Relaxed structures from a DFT study of Cu substituting for Mo at the coincidence interface of tetragonal MoSi2(110) with N-terminated wurtzite AlN(000-1)

They can include metastable forms and reference structures, such as a clean host or a free molecule. Learned potentials proposed many of the starting structures, and made any amorphous part.

A periodic cell (Al36CuMo26N36Si54), relaxed in r2SCAN with the first 30 atoms held:
153
Lattice="9.0347 0 0 4.4959 7.8367 0 1.1527 0.6486 26.192" pbc="T T T"
N 10.333 1.207 21.511
N 4.281 1.218 21.628
N 7.326 1.229 21.636
N 5.795 3.817 21.647
N 8.833 3.816 21.558
N 11.825 3.796 21.621
N 13.349 6.432 21.631
N 7.306 6.453 21.562
N 10.301 6.428 21.676
Al 10.304 2.911 22.219
Al 7.253 8.177 22.232
Al 4.296 2.95 22.343
Al 7.338 2.995 22.297
Al 8.756 5.531 22.294
Al 5.85 5.563 22.297
Al 11.84 5.551 22.33
Al 10.307 8.196 22.339
Al 13.354 8.193 22.272
Si 12.154 7.495 24.739
Mo 9.971 0.997 24.803
Si 7.702 2.291 24.816
Si 9.954 3.616 24.793
Mo 7.682 4.904 24.838
Si 5.426 6.222 24.814
Si 9.951 6.218 24.806
Si 7.698 7.517 24.796
Si 3.211 2.314 24.908
Si 5.39 3.575 24.898
Mo 12.213 4.898 24.947
Mo 5.437 1.001 24.951
Si 12.199 7.552 0.83
Si 0.889 1.002 0.886
Si 5.416 1.005 0.888
Mo 7.679 2.319 0.897
Si 5.428 3.631 0.891
Si 9.938 3.631 0.888
Si 3.144 4.927 0.885
Si 7.658 4.922 0.851
Mo 5.412 6.236 0.895
Mo 9.933 6.239 0.923
Si 7.674 7.542 0.892
Mo 3.159 2.315 0.962
Si 4.302 5.609 3.149
Si 11.047 6.899 3.145
Mo 4.303 0.377 3.189
Mo 8.818 0.372 3.165
Si 2.049 1.686 3.17
Si 6.57 1.686 3.157
Si 4.289 2.982 3.171
Si 8.796 2.981 3.154
Mo 6.553 4.296 3.172
Mo 11.069 4.291 3.183
Si 8.818 5.606 3.152
Si 6.533 6.896 3.154
Si 0.909 1.039 5.413
Si 5.421 1.035 5.448
Mo 7.691 2.344 5.429
Si 5.445 3.664 5.431
Si 9.959 3.664 5.418
Si 3.162 4.957 5.409
Si 7.667 4.953 5.442
Mo 5.421 6.276 5.432
Mo 9.937 6.265 5.441
Si 7.694 7.58 5.424
Si 12.203 7.582 5.415
Mo 3.18 2.354 5.455
Mo 4.326 0.393 7.749
Mo 8.828 0.423 7.672
Si 2.072 1.713 7.684
Si 6.573 1.722 7.719
Si 4.319 3.011 7.743
Si 8.808 3.013 7.669
Mo 6.578 4.32 7.682
Mo 11.085 4.337 7.708
Si 4.328 5.627 7.686
Si 8.821 5.648 7.712
Si 6.558 6.936 7.692
Si 11.062 6.932 7.668
Si 9.881 3.779 9.81
Mo 5.423 6.296 9.836
Si 0.96 1.028 9.891
Mo 7.7 2.43 9.927
Si 3.2 4.977 9.91
Si 7.621 5.013 9.945
Si 12.207 7.601 9.866
Si 5.413 1.129 9.996
Mo 3.177 2.361 9.96
Mo 9.927 6.324 10.101
Si 7.696 7.549 10.161
Si 5.458 3.688 10.263
Mo 10.236 2.711 11.938
Mo 13.292 8.118 12.007
Si 2.303 0.394 12.2
Si 3.875 3.388 12.206
Si 9.298 5.045 12.216
Si 5.08 5.585 12.199
Si 10.817 7.802 12.168
Si 7.75 2.55 12.323
Cu 11.671 5.477 12.26
N 4.229 2.901 13.931
N 5.718 5.471 13.909
N 8.78 5.456 13.914
N 7.264 8.092 13.941
N 10.257 8.066 13.902
N 7.259 2.859 13.998
N 10.297 2.85 14.129
N 11.736 5.491 14.237
N 13.284 8.074 14.177
Al 4.27 1.143 14.545
Al 7.253 6.334 14.535
Al 5.747 3.746 14.596
Al 1.248 1.125 14.691
Al 7.273 1.092 14.67
Al 2.722 3.748 14.725
Al 8.799 3.724 14.672
Al 4.223 6.355 14.724
Al 10.242 6.363 14.701
N 7.265 6.364 16.444
N 4.285 1.161 16.454
N 7.26 1.154 16.548
N 5.769 3.765 16.484
N 8.77 3.772 16.543
N 1.269 1.143 16.57
N 2.769 3.76 16.593
N 4.263 6.362 16.596
N 10.253 6.398 16.57
Al 7.284 8.111 17.138
Al 4.276 2.889 17.184
Al 7.264 2.897 17.187
Al 10.291 2.892 17.186
Al 5.774 5.5 17.182
Al 8.759 5.515 17.19
Al 11.777 5.511 17.217
Al 10.258 8.132 17.216
Al 13.28 8.115 17.189
N 7.298 8.139 19.019
N 4.29 2.915 19.069
N 7.281 2.92 19.068
N 10.304 2.925 19.053
N 5.785 5.522 19.067
N 8.79 5.537 19.064
N 11.792 5.535 19.108
N 10.283 8.146 19.101
N 13.285 8.139 19.069
Al 1.281 1.175 19.647
Al 4.281 1.184 19.74
Al 7.3 1.186 19.748
Al 2.776 3.786 19.728
Al 5.784 3.79 19.747
Al 8.8 3.793 19.693
Al 4.278 6.404 19.739
Al 7.288 6.412 19.698
Al 10.288 6.405 19.773

A periodic cell (Al36CuMo26N36Si54), relaxed in r2SCAN with the first 30 atoms held:
153
Lattice="9.0347 0 0 4.4959 7.8367 0 1.1527 0.6486 26.192" pbc="T T T"
N 10.333 1.207 21.511
N 4.281 1.218 21.628
N 7.326 1.229 21.636
N 5.795 3.817 21.647
N 8.833 3.816 21.558
N 11.825 3.796 21.621
N 13.349 6.432 21.631
N 7.306 6.453 21.562
N 10.301 6.428 21.676
Al 10.304 2.911 22.219
Al 7.253 8.177 22.232
Al 4.296 2.95 22.343
Al 7.338 2.995 22.297
Al 8.756 5.531 22.294
Al 5.85 5.563 22.297
Al 11.84 5.551 22.33
Al 10.307 8.196 22.339
Al 13.354 8.193 22.272
Si 12.154 7.495 24.739
Mo 9.971 0.997 24.803
Si 7.702 2.291 24.816
Si 9.954 3.616 24.793
Mo 7.682 4.904 24.838
Si 5.426 6.222 24.814
Si 9.951 6.218 24.806
Si 7.698 7.517 24.796
Si 3.211 2.314 24.908
Si 5.39 3.575 24.898
Mo 12.213 4.898 24.947
Mo 5.437 1.001 24.951
Si 12.188 7.519 0.828
Si 0.878 0.968 0.886
Si 5.405 0.971 0.891
Mo 7.666 2.285 0.895
Si 5.416 3.597 0.888
Si 9.927 3.598 0.884
Si 3.133 4.895 0.887
Si 7.646 4.889 0.851
Mo 5.398 6.203 0.895
Mo 9.918 6.205 0.921
Si 7.662 7.51 0.887
Mo 3.145 2.283 0.961
Si 6.547 1.621 3.149
Si 4.279 5.543 3.148
Si 8.794 5.542 3.146
Si 11.024 6.833 3.146
Mo 4.279 0.309 3.186
Mo 8.794 0.309 3.162
Si 2.026 1.619 3.165
Si 4.266 2.918 3.174
Si 8.774 2.916 3.151
Mo 6.53 4.228 3.17
Mo 11.044 4.229 3.18
Si 6.511 6.832 3.159
Si 0.873 0.938 5.414
Si 5.388 0.94 5.42
Mo 7.658 2.244 5.429
Mo 3.142 2.256 5.44
Si 5.415 3.568 5.444
Si 9.916 3.564 5.408
Si 3.119 4.858 5.413
Si 7.636 4.859 5.426
Mo 5.388 6.178 5.424
Mo 9.9 6.166 5.447
Si 7.66 7.485 5.448
Si 12.166 7.481 5.41
Mo 4.258 0.292 7.74
Mo 8.789 0.263 7.668
Si 2.018 1.588 7.666
Si 6.522 1.584 7.695
Si 4.262 2.872 7.711
Si 8.75 2.896 7.685
Mo 6.503 4.201 7.676
Mo 11.03 4.181 7.701
Si 4.273 5.509 7.66
Si 8.761 5.509 7.736
Si 6.508 6.799 7.713
Si 11.007 6.809 7.68
Mo 7.658 2.229 9.84
Si 3.198 4.749 9.792
Si 0.871 0.926 9.861
Si 5.464 3.507 9.937
Si 9.882 3.546 9.904
Mo 5.38 6.094 9.915
Mo 9.905 6.154 9.942
Si 12.115 7.495 9.89
Si 7.676 7.389 9.975
Mo 3.157 2.2 10.093
Si 5.389 0.967 10.201
Si 7.632 4.838 10.303
Mo 11.861 5.799 11.931
Mo 8.829 0.403 12.005
Si 2.272 0.697 12.138
Si 8.011 2.886 12.228
Si 3.825 3.484 12.19
Si 9.232 5.145 12.23
Si 10.798 8.117 12.242
Cu 10.461 3.043 12.259
Si 5.329 5.941 12.297
N 2.836 0.438 13.87
N 7.386 3.04 13.942
N 4.323 3.061 13.888
N 5.835 0.418 13.983
N 5.832 5.646 13.963
N 8.869 5.611 13.961
N 11.848 5.646 14.127
N 8.874 0.423 14.18
N 10.409 3.013 14.245
Al 4.327 1.311 14.549
Al 5.858 3.89 14.566
Al 7.362 6.521 14.552
Al 1.334 1.277 14.719
Al 7.366 1.289 14.659
Al 2.838 3.933 14.734
Al 8.885 3.883 14.72
Al 4.294 6.527 14.713
Al 10.355 6.508 14.672
N 4.331 1.278 16.458
N 7.323 1.278 16.545
N 5.836 3.874 16.463
N 7.336 6.491 16.455
N 1.335 1.249 16.591
N 2.848 3.892 16.6
N 8.829 3.885 16.577
N 4.322 6.48 16.583
N 10.331 6.501 16.555
Al 4.342 3.001 17.186
Al 7.321 3.006 17.198
Al 10.363 3.005 17.183
Al 5.834 5.609 17.166
Al 8.829 5.63 17.192
Al 11.844 5.628 17.233
Al 7.343 8.221 17.162
Al 10.318 8.24 17.195
Al 13.335 8.228 17.19
N 7.331 8.198 19.034
N 4.326 2.975 19.07
N 7.313 2.982 19.076
N 10.343 2.987 19.053
N 5.818 5.581 19.056
N 8.827 5.601 19.066
N 11.828 5.599 19.116
N 10.316 8.206 19.089
N 13.317 8.2 19.069
Al 1.311 1.234 19.648
Al 4.315 1.239 19.741
Al 7.329 1.241 19.746
Al 2.81 3.843 19.73
Al 5.814 3.848 19.748
Al 8.834 3.85 19.691
Al 4.313 6.462 19.74
Al 7.319 6.465 19.699
Al 10.32 6.465 19.775

A periodic cell (Al36CuMo26N36Si54), relaxed in r2SCAN with the first 30 atoms held:
153
Lattice="9.0347 0 0 4.4959 7.8367 0 1.1527 0.6486 26.192" pbc="T T T"
N 10.333 1.207 21.511
N 4.281 1.218 21.628
N 7.326 1.229 21.636
N 5.795 3.817 21.647
N 8.833 3.816 21.558
N 11.825 3.796 21.621
N 13.349 6.432 21.631
N 7.306 6.453 21.562
N 10.301 6.428 21.676
Al 10.304 2.911 22.219
Al 7.253 8.177 22.232
Al 4.296 2.95 22.343
Al 7.338 2.995 22.297
Al 8.756 5.531 22.294
Al 5.85 5.563 22.297
Al 11.84 5.551 22.33
Al 10.307 8.196 22.339
Al 13.354 8.193 22.272
Si 12.154 7.495 24.739
Mo 9.971 0.997 24.803
Si 7.702 2.291 24.816
Si 9.954 3.616 24.793
Mo 7.682 4.904 24.838
Si 5.426 6.222 24.814
Si 9.951 6.218 24.806
Si 7.698 7.517 24.796
Si 3.211 2.314 24.908
Si 5.39 3.575 24.898
Mo 12.213 4.898 24.947
Mo 5.437 1.001 24.951
Si 12.194 7.536 0.837
Si 0.883 0.985 0.894
Si 5.41 0.988 0.896
Mo 7.673 2.302 0.903
Si 5.422 3.614 0.897
Si 9.932 3.615 0.892
Si 3.138 4.911 0.892
Si 7.652 4.905 0.858
Mo 5.405 6.22 0.902
Mo 9.926 6.223 0.931
Si 7.668 7.526 0.896
Mo 3.152 2.299 0.969
Mo 4.291 0.343 3.202
Mo 8.807 0.341 3.179
Si 2.036 1.651 3.18
Si 6.558 1.653 3.166
Si 8.784 2.947 3.165
Si 4.278 2.95 3.187
Mo 6.542 4.262 3.185
Mo 11.057 4.26 3.194
Si 4.292 5.578 3.162
Si 8.806 5.574 3.163
Si 6.523 6.865 3.17
Si 11.038 6.867 3.158
Si 0.889 0.985 5.444
Si 9.934 3.611 5.421
Si 3.145 4.912 5.419
Si 12.188 7.535 5.443
Si 5.404 0.987 5.454
Mo 3.155 2.308 5.465
Mo 7.675 2.291 5.451
Si 5.433 3.618 5.459
Si 7.65 4.905 5.451
Mo 5.405 6.23 5.45
Mo 9.925 6.213 5.462
Si 7.677 7.533 5.458
Mo 4.292 0.343 7.736
Mo 8.809 0.343 7.747
Si 2.046 1.641 7.717
Si 6.552 1.656 7.747
Si 4.307 2.934 7.721
Si 8.765 2.95 7.692
Mo 6.539 4.26 7.709
Mo 11.059 4.26 7.699
Si 4.314 5.575 7.69
Si 8.774 5.586 7.723
Si 6.53 6.862 7.745
Si 11.033 6.881 7.717
Si 9.842 3.732 9.787
Si 3.233 4.797 9.786
Si 0.916 1.009 9.972
Mo 3.191 2.274 9.962
Mo 7.701 2.318 9.969
Mo 5.389 6.21 9.967
Mo 9.891 6.247 9.952
Si 12.161 7.518 9.978
Si 5.409 1.055 10.111
Si 5.455 3.568 10.118
Si 7.678 7.464 10.072
Si 7.632 4.958 10.212
Mo 10.298 2.757 11.941
Mo 11.827 5.764 11.942
Cu 8.798 0.354 12.098
Si 2.39 0.533 12.108
Si 10.683 7.967 12.144
Si 7.844 3.174 12.229
Si 3.865 3.362 12.217
Si 9.268 5.159 12.241
Si 5.238 5.339 12.217
N 5.818 0.366 13.912
N 7.334 2.994 13.947
N 5.773 5.52 13.922
N 7.281 8.143 13.875
N 4.258 2.95 13.96
N 8.854 5.562 13.98
N 10.333 2.925 14.129
N 11.812 5.574 14.126
N 13.321 8.168 14.092
Al 7.302 6.398 14.535
Al 4.283 1.205 14.553
Al 7.341 1.225 14.624
Al 5.788 3.792 14.614
Al 1.283 1.198 14.662
Al 2.762 3.842 14.693
Al 8.859 3.821 14.704
Al 4.271 6.442 14.667
Al 10.337 6.461 14.668
N 7.296 6.421 16.442
N 1.301 1.195 16.546
N 4.303 1.205 16.454
N 7.3 1.225 16.511
N 5.8 3.812 16.491
N 10.306 6.457 16.546
N 2.799 3.828 16.571
N 8.805 3.83 16.561
N 4.299 6.426 16.552
Al 7.305 8.158 17.142
Al 4.296 2.94 17.176
Al 10.329 2.945 17.177
Al 7.298 2.952 17.194
Al 5.8 5.555 17.169
Al 8.803 5.579 17.179
Al 11.818 5.571 17.207
Al 10.298 8.19 17.194
Al 13.31 8.171 17.171
N 10.325 2.953 19.046
N 7.311 8.168 19.019
N 4.304 2.943 19.062
N 7.299 2.95 19.071
N 5.8 5.552 19.057
N 8.812 5.572 19.057
N 11.814 5.567 19.099
N 10.303 8.178 19.085
N 13.301 8.17 19.054
Al 1.295 1.203 19.647
Al 4.297 1.21 19.736
Al 7.317 1.213 19.746
Al 2.793 3.814 19.727
Al 5.797 3.818 19.744
Al 8.819 3.823 19.69
Al 4.296 6.434 19.737
Al 7.304 6.437 19.696
Al 10.307 6.436 19.769

A periodic cell (Al36CuMo26N36Si54), relaxed in r2SCAN with the first 30 atoms held:
153
Lattice="9.0347 0 0 4.4959 7.8367 0 1.1527 0.6486 26.192" pbc="T T T"
N 10.333 1.207 21.511
N 4.281 1.218 21.628
N 7.326 1.229 21.636
N 5.795 3.817 21.647
N 8.833 3.816 21.558
N 11.825 3.796 21.621
N 13.349 6.432 21.631
N 7.306 6.453 21.562
N 10.301 6.428 21.676
Al 10.304 2.911 22.219
Al 7.253 8.177 22.232
Al 4.296 2.95 22.343
Al 7.338 2.995 22.297
Al 8.756 5.531 22.294
Al 5.85 5.563 22.297
Al 11.84 5.551 22.33
Al 10.307 8.196 22.339
Al 13.354 8.193 22.272
Si 12.154 7.495 24.739
Mo 9.971 0.997 24.803
Si 7.702 2.291 24.816
Si 9.954 3.616 24.793
Mo 7.682 4.904 24.838
Si 5.426 6.222 24.814
Si 9.951 6.218 24.806
Si 7.698 7.517 24.796
Si 3.211 2.314 24.908
Si 5.39 3.575 24.898
Mo 12.213 4.898 24.947
Mo 5.437 1.001 24.951
Si 7.655 4.903 0.842
Si 12.198 7.534 0.82
Si 0.887 0.983 0.878
Si 5.413 0.986 0.883
Mo 7.676 2.299 0.888
Si 5.424 3.611 0.879
Si 9.935 3.611 0.877
Si 3.143 4.908 0.878
Mo 5.409 6.217 0.888
Mo 9.929 6.22 0.912
Si 7.67 7.524 0.881
Mo 3.155 2.296 0.955
Mo 8.813 0.337 3.15
Si 6.564 1.65 3.14
Si 8.791 2.94 3.137
Si 4.3 5.573 3.133
Si 8.812 5.57 3.123
Si 6.529 6.862 3.144
Si 11.046 6.862 3.12
Mo 4.299 0.339 3.176
Si 2.042 1.645 3.155
Si 4.284 2.945 3.16
Mo 6.547 4.257 3.155
Mo 11.064 4.255 3.165
Si 0.898 0.978 5.409
Si 5.414 0.983 5.413
Mo 3.165 2.294 5.432
Mo 7.685 2.282 5.414
Si 5.442 3.612 5.429
Si 9.94 3.596 5.382
Si 3.155 4.902 5.374
Si 7.656 4.897 5.376
Mo 5.414 6.229 5.411
Mo 9.931 6.208 5.41
Si 7.683 7.529 5.433
Si 12.202 7.533 5.387
Mo 6.539 4.249 7.621
Mo 11.063 4.247 7.633
Si 4.304 5.561 7.635
Si 8.791 5.561 7.586
Si 11.06 6.872 7.582
Mo 4.311 0.301 7.728
Mo 8.803 0.329 7.689
Si 2.051 1.635 7.672
Si 6.567 1.645 7.717
Si 4.309 2.908 7.663
Si 8.787 2.96 7.672
Si 6.548 6.842 7.723
Si 3.245 4.745 9.748
Cu 9.959 6.34 9.67
Si 9.797 3.919 9.796
Si 0.958 1.005 9.892
Mo 3.22 2.262 9.927
Mo 7.714 2.383 9.917
Si 5.465 3.583 9.852
Mo 5.365 6.177 9.89
Si 12.133 7.58 9.887
Si 7.683 7.446 10.058
Si 5.418 1.122 10.265
Si 7.468 4.92 10.695
Mo 10.274 2.804 11.918
Mo 11.712 5.772 11.877
Mo 8.835 0.34 12.046
Si 2.358 0.475 12.194
Si 3.673 3.413 12.209
Si 9.225 5.187 12.294
Si 5.188 5.857 12.314
Si 10.77 8.042 12.3
Si 7.852 2.611 12.366
N 4.245 2.999 13.908
N 7.309 8.176 13.948
N 5.792 0.369 14.025
N 7.295 2.952 14.018
N 8.802 5.533 14.028
N 5.755 5.565 13.972
N 10.317 2.939 14.149
N 11.775 5.588 14.126
N 13.322 8.171 14.211
Al 4.282 1.257 14.588
Al 5.768 3.82 14.597
Al 7.292 6.427 14.595
Al 1.293 1.216 14.704
Al 7.319 1.202 14.724
Al 8.827 3.805 14.719
Al 2.74 3.861 14.7
Al 4.229 6.441 14.737
Al 10.291 6.447 14.693
N 4.296 1.231 16.487
N 5.788 3.824 16.488
N 7.285 6.434 16.488
N 1.297 1.205 16.584
N 7.289 1.222 16.587
N 2.789 3.837 16.579
N 8.789 3.827 16.582
N 4.277 6.423 16.603
N 10.289 6.456 16.573
Al 4.29 2.959 17.191
Al 7.281 2.961 17.212
Al 10.318 2.954 17.191
Al 5.79 5.558 17.189
Al 8.789 5.575 17.197
Al 11.796 5.572 17.235
Al 7.303 8.174 17.167
Al 10.279 8.19 17.221
Al 13.307 8.175 17.203
N 7.308 8.173 19.039
N 4.299 2.952 19.074
N 7.289 2.956 19.087
N 10.32 2.959 19.059
N 5.794 5.554 19.073
N 8.805 5.572 19.071
N 11.805 5.569 19.119
N 10.294 8.178 19.107
N 13.299 8.172 19.079
Al 1.292 1.208 19.652
Al 4.293 1.216 19.743
Al 7.311 1.216 19.75
Al 2.787 3.818 19.734
Al 8.813 3.825 19.694
Al 4.29 6.435 19.743
Al 7.299 6.44 19.7
Al 5.791 3.822 19.752
Al 10.298 6.437 19.778

A periodic cell (Al36CuMo26N36Si54), relaxed in r2SCAN with the first 30 atoms held:
153
Lattice="9.0347 0 0 4.4959 7.8367 0 1.1527 0.6486 26.192" pbc="T T T"
N 10.333 1.207 21.511
N 4.281 1.218 21.628
N 7.326 1.229 21.636
N 5.795 3.817 21.647
N 8.833 3.816 21.558
N 11.825 3.796 21.621
N 13.349 6.432 21.631
N 7.306 6.453 21.562
N 10.301 6.428 21.676
Al 10.304 2.911 22.219
Al 7.253 8.177 22.232
Al 4.296 2.95 22.343
Al 7.338 2.995 22.297
Al 8.756 5.531 22.294
Al 5.85 5.563 22.297
Al 11.84 5.551 22.33
Al 10.307 8.196 22.339
Al 13.354 8.193 22.272
Si 12.154 7.495 24.739
Mo 9.971 0.997 24.803
Si 7.702 2.291 24.816
Si 9.954 3.616 24.793
Mo 7.682 4.904 24.838
Si 5.426 6.222 24.814
Si 9.951 6.218 24.806
Si 7.698 7.517 24.796
Si 3.211 2.314 24.908
Si 5.39 3.575 24.898
Mo 12.213 4.898 24.947
Mo 5.437 1.001 24.951
Si 7.651 4.908 0.841
Si 12.19 7.537 0.821
Si 0.879 0.986 0.875
Si 5.408 0.99 0.882
Mo 7.669 2.304 0.889
Si 5.42 3.616 0.879
Si 9.928 3.617 0.878
Si 3.136 4.914 0.877
Mo 5.403 6.222 0.887
Mo 9.923 6.225 0.915
Si 7.665 7.528 0.883
Mo 3.149 2.301 0.953
Mo 8.799 0.344 3.149
Si 2.028 1.655 3.143
Si 6.552 1.655 3.141
Si 4.272 2.954 3.146
Si 8.777 2.951 3.137
Si 4.286 5.584 3.132
Si 8.8 5.579 3.135
Si 6.517 6.867 3.143
Si 11.032 6.873 3.132
Mo 4.284 0.346 3.175
Mo 6.537 4.267 3.155
Mo 11.05 4.265 3.164
Si 0.875 0.986 5.388
Si 5.399 0.991 5.431
Mo 3.15 2.312 5.413
Mo 7.665 2.292 5.411
Si 5.426 3.625 5.379
Si 9.923 3.62 5.375
Si 3.139 4.925 5.38
Si 7.64 4.91 5.426
Mo 5.395 6.238 5.412
Mo 9.914 6.227 5.426
Si 7.668 7.537 5.414
Si 12.178 7.54 5.407
Si 2.019 1.649 7.585
Si 4.291 2.96 7.59
Si 8.775 2.959 7.637
Mo 6.544 4.271 7.622
Mo 11.053 4.273 7.63
Mo 4.273 0.384 7.732
Mo 8.815 0.356 7.686
Si 6.533 1.679 7.727
Si 4.293 5.561 7.666
Si 8.775 5.61 7.66
Si 6.515 6.877 7.709
Si 11.029 6.885 7.668
Cu 3.125 2.185 9.667
Si 9.836 3.772 9.752
Si 3.278 4.613 9.789
Si 0.941 0.944 9.89
Mo 7.719 2.344 9.901
Si 7.625 4.942 9.852
Mo 5.37 6.141 9.901
Mo 9.866 6.251 9.917
Si 12.12 7.518 9.885
Si 5.407 1.067 10.079
Si 7.669 7.403 10.225
Si 5.628 3.612 10.674
Mo 10.408 2.748 11.873
Mo 11.864 5.73 11.914
Mo 8.785 0.328 12.047
Si 9.463 5.119 12.241
Si 10.726 8.033 12.223
Si 2.323 0.464 12.268
Si 7.909 2.624 12.344
Si 3.875 3.321 12.261
Si 5.268 5.887 12.333
N 8.858 5.516 13.936
N 7.341 2.95 14
N 4.293 2.98 13.998
N 5.811 5.554 13.986
N 7.303 8.144 13.993
N 10.279 8.173 13.981
N 10.371 2.921 14.133
N 11.832 5.564 14.145
N 13.319 8.168 14.211
Al 4.293 1.227 14.608
Al 5.818 3.812 14.618
Al 7.352 6.395 14.595
Al 1.295 1.204 14.72
Al 7.312 1.19 14.694
Al 2.784 3.843 14.725
Al 8.876 3.795 14.693
Al 4.273 6.432 14.741
Al 10.335 6.427 14.67
N 4.314 1.212 16.5
N 5.818 3.816 16.503
N 7.321 6.413 16.487
N 1.31 1.195 16.593
N 7.297 1.212 16.568
N 2.81 3.824 16.598
N 8.818 3.819 16.56
N 4.307 6.415 16.607
N 10.312 6.442 16.557
Al 4.315 2.946 17.195
Al 7.308 2.949 17.205
Al 10.338 2.945 17.197
Al 5.817 5.548 17.195
Al 8.819 5.562 17.198
Al 11.821 5.563 17.232
Al 7.319 8.158 17.168
Al 10.297 8.175 17.219
Al 13.316 8.168 17.2
N 7.317 8.165 19.04
N 4.312 2.944 19.078
N 7.305 2.949 19.081
N 10.33 2.953 19.062
N 5.807 5.549 19.077
N 8.819 5.565 19.071
N 11.817 5.564 19.117
N 10.306 8.17 19.105
N 13.306 8.167 19.076
Al 1.3 1.201 19.652
Al 4.303 1.209 19.742
Al 7.32 1.211 19.75
Al 2.799 3.813 19.733
Al 8.824 3.819 19.697
Al 4.301 6.431 19.743
Al 7.311 6.434 19.702
Al 5.804 3.816 19.751
Al 10.311 6.431 19.779

A slab (Al36CuMo26N36Si54, net moment 6.1 μB), relaxed in r2SCAN with the first 30 atoms held:
153
Lattice="9.0347 0 0 4.4959 7.8367 0 0 0 37.78" pbc="T T F"
N 1.298 1.207 13.974
N 8.833 3.816 14.021
N 7.306 6.453 14.024
N 4.281 1.218 14.091
N 7.326 1.229 14.098
N 2.79 3.796 14.084
N 5.795 3.817 14.109
N 4.314 6.432 14.093
N 10.301 6.428 14.138
Al 2.757 0.34 14.695
Al 8.858 0.356 14.735
Al 10.304 2.911 14.682
Al 5.811 0.359 14.801
Al 4.296 2.95 14.805
Al 7.338 2.995 14.759
Al 8.756 5.531 14.757
Al 5.85 5.563 14.759
Al 11.84 5.551 14.793
Si 12.154 7.495 17.202
Mo 0.936 0.997 17.265
Si 7.702 2.291 17.278
Si 9.954 3.616 17.256
Mo 7.682 4.904 17.3
Si 5.426 6.222 17.276
Si 9.951 6.218 17.268
Si 7.698 7.517 17.259
Mo 5.437 1.001 17.413
Si 3.211 2.314 17.371
Si 5.39 3.575 17.36
Mo 3.178 4.898 17.41
N 5.815 0.337 6.5
N 10.325 2.952 6.505
N 5.798 5.563 6.502
N 4.301 2.95 6.748
N 7.311 2.95 6.75
N 11.822 5.565 6.749
N 2.804 0.339 6.754
N 8.824 0.337 6.755
N 8.813 5.565 6.752
Al 4.383 1.169 7.102
Al 7.246 1.169 7.107
Al 1.295 1.293 7.095
Al 2.726 3.784 7.099
Al 8.888 3.782 7.097
Al 5.806 3.906 7.101
Al 4.364 6.392 7.105
Al 7.234 6.392 7.099
Al 10.318 6.519 7.108
N 1.294 1.206 9.038
N 4.314 1.214 9.042
N 7.317 1.212 9.046
N 2.803 3.83 9.04
N 5.807 3.821 9.04
N 8.812 3.826 9.038
N 4.29 6.433 9.046
N 7.308 6.433 9.039
N 10.322 6.437 9.047
Al 2.809 0.339 9.621
Al 8.82 0.335 9.634
Al 4.304 2.952 9.643
Al 7.31 2.951 9.641
Al 10.328 2.956 9.615
Al 5.799 5.561 9.637
Al 8.817 5.567 9.637
Al 5.815 0.338 9.658
Al 11.822 5.565 9.658
N 2.812 0.34 11.526
N 8.813 0.332 11.546
N 10.33 2.957 11.522
N 8.819 5.568 11.546
N 5.814 0.336 11.581
N 4.303 2.951 11.559
N 7.306 2.951 11.557
N 5.797 5.558 11.553
N 11.819 5.566 11.581
Al 1.296 1.209 12.087
Al 8.822 3.825 12.129
Al 7.309 6.438 12.132
Al 4.303 1.213 12.171
Al 7.32 1.215 12.183
Al 2.796 3.818 12.166
Al 5.803 3.821 12.177
Al 4.298 6.434 12.18
Al 10.311 6.432 12.21
Si 4.323 0.34 19.539
Si 8.851 0.348 19.48
Si 2.035 1.633 19.534
Si 6.563 1.639 19.538
Mo 8.826 2.95 19.542
Si 6.575 4.263 19.537
Si 11.087 4.261 19.537
Si 4.292 5.558 19.537
Si 8.803 5.553 19.502
Mo 6.556 6.869 19.541
Mo 4.304 2.948 19.614
Mo 11.078 6.871 19.567
Mo 0.922 0.989 21.81
Mo 5.443 0.991 21.828
Si 3.185 2.301 21.812
Si 7.712 2.303 21.797
Si 5.43 3.601 21.818
Si 9.939 3.599 21.801
Mo 3.174 4.911 21.826
Mo 7.694 4.912 21.815
Si 5.44 6.225 21.798
Si 9.958 6.223 21.796
Si 7.672 7.512 21.803
Si 12.191 7.516 21.794
Si 4.323 0.343 24.068
Si 8.841 0.342 24.073
Si 2.039 1.636 24.061
Si 6.558 1.637 24.064
Mo 8.825 2.948 24.075
Mo 4.304 2.956 24.077
Si 6.58 4.267 24.072
Si 11.092 4.267 24.066
Si 4.293 5.562 24.066
Si 8.808 5.558 24.078
Mo 6.555 6.871 24.079
Mo 11.076 6.865 24.074
Mo 0.908 1.006 26.347
Mo 5.436 0.993 26.312
Si 3.173 2.296 26.324
Si 7.692 2.303 26.326
Si 5.434 3.604 26.325
Si 9.942 3.602 26.313
Mo 3.178 4.919 26.341
Mo 7.702 4.909 26.349
Si 7.677 7.519 26.347
Si 12.183 7.525 26.346
Si 5.44 6.224 26.356
Si 9.958 6.232 26.353
Mo 4.274 2.919 28.48
Si 11.057 4.309 28.526
Si 4.328 0.33 28.594
Si 8.814 0.401 28.591
Si 2.091 1.58 28.641
Si 6.464 1.706 28.591
Mo 8.816 2.955 28.578
Si 4.386 5.474 28.59
Mo 6.59 6.844 28.555
Mo 11.095 6.926 28.567
Si 6.558 4.215 28.678
Si 8.814 5.608 28.663
Si 2.768 3.042 30.561
Mo 4.306 6.841 30.623
Si 7.232 0.814 30.656
Mo 9.591 1.889 30.728
Si 11.144 5.488 30.748
Cu 4.727 4.219 30.785
Si 8.875 4.368 30.898
Si 6.679 5.487 30.877
Si 6.619 7.82 30.976
